Calculated properties

At the r2SCAN level, Ba3CaRh2O9 (C2/c) shows a volume of 14.7 Å³/atom.
At the r2SCAN+U level, Hg3CrO5 (Pca21) shows a volume of 15.8 Å³/atom.
According to r2SCAN, LaMg2Au2Sn2 (R-3m) has a volume of 22.9 Å³/atom.
According to r2SCAN+rVV10, MgMoPoO6 (P2_12_12) has a volume of 13.1 Å³/atom.
At the r2SCAN+U level, Fe7(P6TeO24)(PO4)6 (P1) shows a volume of 12.5 Å³/atom.
According to r2SCAN, Nd2Ir3Ge5 (Ibam) has a volume of 18.5 Å³/atom.
At the r2SCAN level, K3CrPu2S6 (C2/m) shows a volume of 25.1 Å³/atom.
According to r2SCAN, Li2TiTaIr2Ga2 (P-4m2) has a volume of 14.2 Å³/atom.
According to r2SCAN+rVV10, CsPbHoCl6 (P312) has a volume of 36.4 Å³/atom.
At the r2SCAN level, IrGa3 (Imm2) shows a volume of 16.1 Å³/atom.
At the r2SCAN level, CuV2Te2O10 (P-1) shows a volume of 11.9 Å³/atom.
At the r2SCAN level, Rb2K2O(NO2)2 (Immm) shows a volume of 20.6 Å³/atom.